Calculated properties

At the DFT-PBEsol level, the rhombohedral InO4ScZn (11-20) surface in R3m (3.4 Å film) shows an E_vac − E_VBM of 5.91 eV.